{"formula": "breithauptite (NiSb)", "sg": "P63/mmc", "xc": "LAK", "remark": "not checked against measurements", "ρ₀λ product along a (constant mean free path approximation) [×10⁻¹⁶ Ω m²]": 10.4, "ρ₀λ product along c (constant mean free path approximation) [×10⁻¹⁶ Ω m²]": 10.8, "product of bulk resistivity and electron mean free path, averaged over current directions, with constant mean free path [×10⁻¹⁶ Ω m²]": 10.5}
{"formula": "Ca2N", "sg": "R-3m", "case": "r2SCAN structure", "xc": "HSE06", "remark": "without dispersion, so weakly bound layers or chains may lie too far apart", "ρ₀λ product along a (constant mean free path approximation) [×10⁻¹⁶ Ω m²]": 22.4, "ρ₀λ product along c (constant mean free path approximation) [×10⁻¹⁶ Ω m²]": 410, "constant-mean-free-path ρλ (harmonic mean over the three principal axes) [×10⁻¹⁶ Ω m²]": 32.7}
{"formula": "TlTe", "sg": "I4/mcm", "case": "r2SCAN structure", "xc": "LAK", "remark": "without dispersion, so weakly bound layers or chains may lie too far apart", "ρ₀λ product along a (constant mean free path approximation) [×10⁻¹⁶ Ω m²]": 143, "ρ₀λ product along c (constant mean free path approximation) [×10⁻¹⁶ Ω m²]": 25.6, "constant-mean-free-path ρλ (harmonic mean over the three principal axes) [×10⁻¹⁶ Ω m²]": 56.5}
{"formula": "hexagonal rhenium diboride", "sg": "P63/mmc, hexagonal", "case": "r2SCAN structure", "xc": "PBEsol", "ρ₀λ product along a (constant mean free path approximation) [×10⁻¹⁶ Ω m²]": 17.4, "ρ₀λ product along c (constant mean free path approximation) [×10⁻¹⁶ Ω m²]": 6.26, "constant-mean-free-path ρλ (harmonic mean over the three principal axes) [×10⁻¹⁶ Ω m²]": 10.9}
{"formula": "hafnium tungsten silicide HfWSi", "sg": "Pnma, orthorhombic", "case": "r2SCAN structure, axes b < a < c", "xc": "r²SCAN", "ρ₀λ product along a (constant mean free path approximation) [×10⁻¹⁶ Ω m²]": 16.3, "(ρ₀λ)_b, constant mean free path [×10⁻¹⁶ Ω m²]": 28.1, "ρ₀λ product along c (constant mean free path approximation) [×10⁻¹⁶ Ω m²]": 20.9, "constant-mean-free-path ρλ (harmonic mean over the three principal axes) [×10⁻¹⁶ Ω m²]": 20.7}
{"formula": "YPtGe", "sg": "Pnma", "case": "r2SCAN structure, axes b < a < c", "xc": "LAK", "ρ₀λ product along a (constant mean free path approximation) [×10⁻¹⁶ Ω m²]": 21.1, "(ρ₀λ)_b, constant mean free path [×10⁻¹⁶ Ω m²]": 12.0, "ρ₀λ product along c (constant mean free path approximation) [×10⁻¹⁶ Ω m²]": 24.8, "constant-mean-free-path ρλ (harmonic mean over the three principal axes) [×10⁻¹⁶ Ω m²]": 17.5}
{"formula": "alpha′-Ag3In", "sg": "Pm-3m", "xc": "HSE06", "remark": "not checked against measurements", "ρ₀λ figure of merit in the constant-mean-free-path approximation [×10⁻¹⁶ Ω m²]": 9.18}
{"formula": "Y2Rh3Sn5", "sg": "Cmc21", "case": "r2SCAN structure, axes a < c < b", "xc": "PBEsol", "ρ₀λ product along a (constant mean free path approximation) [×10⁻¹⁶ Ω m²]": 10.7, "(ρ₀λ)_b, constant mean free path [×10⁻¹⁶ Ω m²]": 89.2, "ρ₀λ product along c (constant mean free path approximation) [×10⁻¹⁶ Ω m²]": 36.8, "constant-mean-free-path ρλ (harmonic mean over the three principal axes) [×10⁻¹⁶ Ω m²]": 22.8}
{"formula": "Mg2Ni3Si", "sg": "R-3m", "case": "r2SCAN structure", "xc": "LAK", "ρ₀λ product along a (constant mean free path approximation) [×10⁻¹⁶ Ω m²]": 27.5, "ρ₀λ product along c (constant mean free path approximation) [×10⁻¹⁶ Ω m²]": 8.73, "constant-mean-free-path ρλ (harmonic mean over the three principal axes) [×10⁻¹⁶ Ω m²]": 16.0}
{"formula": "hafnium rhodium boride HfRh3B", "sg": "Pm-3m, cubic", "case": "r2SCAN structure", "xc": "HSE06", "remark": "its Fermi surface is small, so slight doping could change this greatly; it has a gap, or nearly one, in some functional, so may be no metal", "ρ₀λ figure of merit in the constant-mean-free-path approximation [×10⁻¹⁶ Ω m²]": 753}
{"formula": "B2 AuZn", "case": "r2SCAN structure", "xc": "r2SCAN + SOC", "remark": "the lattice has imaginary phonons at 295 K in one or more functionals", "ρ₀λ figure of merit in the constant-mean-free-path approximation [×10⁻¹⁶ Ω m²]": 8.39}
{"formula": "ScCo2Si2", "sg": "I4/mmm", "xc": "RPBE", "remark": "not checked against measurements", "ρ₀λ product along a (constant mean free path approximation) [×10⁻¹⁶ Ω m²]": 17.7, "ρ₀λ product along c (constant mean free path approximation) [×10⁻¹⁶ Ω m²]": 10.6, "product of bulk resistivity and electron mean free path, averaged over current directions, with constant mean free path [×10⁻¹⁶ Ω m²]": 14.5}
{"formula": "B2 AlOs", "xc": "HSE06", "remark": "not checked against measurements", "ρ₀λ figure of merit in the constant-mean-free-path approximation [×10⁻¹⁶ Ω m²]": 5.62}
{"formula": "lanthanum nickel phosphide LaNi5P3", "sg": "Cmcm, orthorhombic", "case": "r2SCAN structure, axes a < c < b", "xc": "HSE06", "ρ₀λ product along a (constant mean free path approximation) [×10⁻¹⁶ Ω m²]": 14.9, "(ρ₀λ)_b, constant mean free path [×10⁻¹⁶ Ω m²]": 20.2, "ρ₀λ product along c (constant mean free path approximation) [×10⁻¹⁶ Ω m²]": 20.5, "constant-mean-free-path ρλ (harmonic mean over the three principal axes) [×10⁻¹⁶ Ω m²]": 18.1}
{"formula": "Pd5ZnSe", "sg": "P4/mmm", "case": "r2SCAN structure", "xc": "LAK", "ρ₀λ product along a (constant mean free path approximation) [×10⁻¹⁶ Ω m²]": 28.2, "ρ₀λ product along c (constant mean free path approximation) [×10⁻¹⁶ Ω m²]": 20.5, "constant-mean-free-path ρλ (harmonic mean over the three principal axes) [×10⁻¹⁶ Ω m²]": 25.0}
{"formula": "SrPd2P2", "sg": "I4/mmm", "case": "r2SCAN structure", "xc": "r²SCAN", "ρ₀λ product along a (constant mean free path approximation) [×10⁻¹⁶ Ω m²]": 16.7, "ρ₀λ product along c (constant mean free path approximation) [×10⁻¹⁶ Ω m²]": 10.1, "constant-mean-free-path ρλ (harmonic mean over the three principal axes) [×10⁻¹⁶ Ω m²]": 13.7}
{"formula": "D022 Al3Nb", "sg": "I4/mmm", "case": "r2SCAN structure", "xc": "LAK", "ρ₀λ product along a (constant mean free path approximation) [×10⁻¹⁶ Ω m²]": 94.5, "ρ₀λ product along c (constant mean free path approximation) [×10⁻¹⁶ Ω m²]": 60.4, "constant-mean-free-path ρλ (harmonic mean over the three principal axes) [×10⁻¹⁶ Ω m²]": 79.6}
{"formula": "calcium rhodium boride Ca3Rh8B6", "sg": "Fmmm, orthorhombic", "case": "r2SCAN structure, axes a < b < c", "xc": "r2SCAN + SOC", "ρ₀λ product along a (constant mean free path approximation) [×10⁻¹⁶ Ω m²]": 19.8, "(ρ₀λ)_b, constant mean free path [×10⁻¹⁶ Ω m²]": 25.0, "ρ₀λ product along c (constant mean free path approximation) [×10⁻¹⁶ Ω m²]": 20.6, "constant-mean-free-path ρλ (harmonic mean over the three principal axes) [×10⁻¹⁶ Ω m²]": 21.6}
{"formula": "intermetallic Li2Sr3", "sg": "P42/mnm, tetragonal", "case": "r2SCAN structure", "xc": "LAK", "remark": "the structure isn't fully relaxed", "ρ₀λ product along a (constant mean free path approximation) [×10⁻¹⁶ Ω m²]": 35.4, "ρ₀λ product along c (constant mean free path approximation) [×10⁻¹⁶ Ω m²]": 30.9, "constant-mean-free-path ρλ (harmonic mean over the three principal axes) [×10⁻¹⁶ Ω m²]": 33.8}
{"formula": "intermetallic YMgIn", "sg": "P-62m, hexagonal", "case": "r2SCAN structure", "xc": "LAK", "ρ₀λ product along a (constant mean free path approximation) [×10⁻¹⁶ Ω m²]": 127, "ρ₀λ product along c (constant mean free path approximation) [×10⁻¹⁶ Ω m²]": 44.6, "constant-mean-free-path ρλ (harmonic mean over the three principal axes) [×10⁻¹⁶ Ω m²]": 78.6}
{"formula": "intermetallic Hf2Pd", "sg": "I4/mmm, tetragonal", "case": "r2SCAN structure", "xc": "HSE06", "ρ₀λ product along a (constant mean free path approximation) [×10⁻¹⁶ Ω m²]": 11.7, "ρ₀λ product along c (constant mean free path approximation) [×10⁻¹⁶ Ω m²]": 12.7, "constant-mean-free-path ρλ (harmonic mean over the three principal axes) [×10⁻¹⁶ Ω m²]": 12.0}
{"formula": "beta-W-type InNb3", "case": "r2SCAN structure", "xc": "r²SCAN", "remark": "the lattice has imaginary phonons at 295 K in one or more functionals", "ρ₀λ figure of merit in the constant-mean-free-path approximation [×10⁻¹⁶ Ω m²]": 8.67}
{"formula": "yttrium aluminum carbide Y3AlC3", "sg": "Pmma, orthorhombic", "case": "r2SCAN structure, axes b < a < c", "xc": "PBEsol", "remark": "without dispersion, so weakly bound layers or chains may lie too far apart", "ρ₀λ product along a (constant mean free path approximation) [×10⁻¹⁶ Ω m²]": 21.7, "(ρ₀λ)_b, constant mean free path [×10⁻¹⁶ Ω m²]": 18.4, "ρ₀λ product along c (constant mean free path approximation) [×10⁻¹⁶ Ω m²]": 50.7, "constant-mean-free-path ρλ (harmonic mean over the three principal axes) [×10⁻¹⁶ Ω m²]": 25.0}
{"formula": "PtSn4-type IrSn4", "case": "r2SCAN structure, axes c < a < b", "xc": "r2SCAN + SOC", "ρ₀λ product along a (constant mean free path approximation) [×10⁻¹⁶ Ω m²]": 19.4, "(ρ₀λ)_b, constant mean free path [×10⁻¹⁶ Ω m²]": 24.3, "ρ₀λ product along c (constant mean free path approximation) [×10⁻¹⁶ Ω m²]": 20.2, "constant-mean-free-path ρλ (harmonic mean over the three principal axes) [×10⁻¹⁶ Ω m²]": 21.1}